Calculated properties

crystal	space group	system	functional	remark	wind effective valence times resistivity, K, with the current parallel to the atomic jump (negative sign for a wind force along the electron flow) [micro-ohm cm]	electromigration wind coefficient K, ρ × Z*_wind, with j ∥ c (negative = force in the direction of electron flow) [micro-ohm cm]	wind-force coefficient K, product of the wind effective valence and the resistivity, with current normal to the c axis (negative = pushed with the electron flow) [micro-ohm cm]
tetragonal Si1 Zr2	#140	jump of one matrix zirconium atom into an adjacent vacant zirconium site, 3.17 Å jump with fractional vector 0.18, 0.18, -0.5	r²SCAN + a wind-force scattering model	this method missed its lab check; not relaxed in its magnetic state; its sign is often wrong in transition metals	414	261	775